Cu3AuIn8 [Pm-3m] | r2SCAN meta-GGA | polycrystalline transverse sound velocity 1.823 km/s | Debye temperature from elastic constants 218.6 K
Si3Ge7 [R3m], -1% biaxial strain in the (0001) plane | HSE06 hybrid DFT | computed bandgap 0.9 eV
SiSn [P-6m2, hexagonal], +2% biaxial strain in the (0001) plane | PET-OMAD-S (machine-learned potential) | strain-induced change in total energy 8.020 meV/atom | average in-plane stress (tensile positive) 2.299 GPa
Nb3C [Immm, orthorhombic] | r2SCAN meta-GGA | density of states N(E) averaged over approximately E_F ± 0.2 eV 0.632 states/eV per atom | average Fermi velocity 3.604 10⁵ m/s | direction-averaged Drude plasma frequency 4.074 eV | direction-averaged ρλ 12.45 10⁻¹⁶ Ω m²